Computed values

Calculations on a surface Cu atom (bonded to 9 Cu, and to In of the adsorbate; level with the adsorbate-free surface's top heavy atom; one of 3 alike) beside intact adsorbed InMe3 on bare Cu(111) (coverage 1.14 per nm²) with PBEsol ΔSCF on r2SCAN+rVV10 geometries (remark: its lab check passed, but had no case like this; at best metastable, as a reacted form is lower) yield an E$_B$(Cu 2p3/2) (E$_F$ = 0, calibrated to one experimental line) of 932.63 eV and an E$_B$(Cu 2p3/2) − E$_B$(substrate Cu 2p3/2) of -0.18 eV.